Computed values

With transition-state theory on r2SCAN+rVV10, we obtain for a single ruthenium adatom on Cu(100) whose surface layer is a quarter Mg (remark: not checked against measurements; the adatom is metastable, as it's lower once it enters or rearranges the surface; the added element's arrangement is assumed; the prefactor is assumed, and may be tenfold off) an exchange rate per path with a surface atom at 25 °C of 1.6e+07 s⁻¹, an exchange rate per path with a surface atom at 100 °C of 2e+08 s⁻¹, an exchange rate per path with a surface atom at 250 °C of 3.6e+09 s⁻¹ and an exchange rate per path with a surface atom at 400 °C of 1.8e+10 s⁻¹.